First-principles data

- CuBe in Pm-3m: r²SCAN+rVV10 net magnetic moment 0.00 μB per atom
- Ga₂O₃ in C2/c: r2SCAN meta-GGA formation energy -2.06 eV per atom [observed: Ga2O3 (C2/m): formation enthalpy = -261 kcal/mol (298 K)]
- NaYSnTe3 in C2/m: r²SCAN+rVV10 volume 31.4 Å³ per atom
- monoclinic As₂Se₃: HSE06 hybrid DFT calculated band gap 2.00 eV [observed: band gap = 2.1 eV (crystalline)]
- RbRaYWO6 in F-43m, temperature: 300: r2SCAN meta-GGA lattice thermal conductivity in its best direction at 300 K by the Boltzmann equation in r2SCAN 5.02 W/(m K), mean lattice thermal conductivity with one isotope of each element at 300 K by the Boltzmann equation in r2SCAN 5.04 W/(m K), share of the heat-carrying phonons' scattering that is by four-phonon collisions at 300 K by the Boltzmann equation in r2SCAN 6.5 %, free path beyond which half of the heat is carried at 300 K by the Boltzmann equation in r2SCAN 24.0 nm, lattice thermal conductivity along a at 300 K by the Boltzmann equation in r2SCAN 5.02 W/(m K), lattice thermal conductivity along b at 300 K by the Boltzmann equation in r2SCAN 5.02 W/(m K)
- Sc₆Si₁₀O₂₉ in P1̄: r2SCAN meta-GGA static dielectric constant 8.9
- Cu₁₁CoIn₄S₁₆ in P4̄m2: r²SCAN+rVV10 density 4.74 g/cm³, energy above competing phases 18 meV/atom, cohesive energy 3.92 eV/atom, states at Fermi level 0.63 per eV per atom
- Rb₂SrBeI₄Br₂ in Cmc2₁: r2SCAN meta-GGA volume 42.1 Å³ per atom
- Sc₂Te in Pnma: r2SCAN meta-GGA bulk modulus 73 GPa
- TiGe₂O₆ in P4₂/mnm: r2SCAN meta-GGA calculated least direct gap 1.94 eV
- Co₃GeSi₅ in P3m1: r2SCAN meta-GGA formation energy -0.31 eV per atom
- Ga₃OBr₅ (110) surface in P1̄: r²SCAN+rVV10 surface energy 0.22 J/m²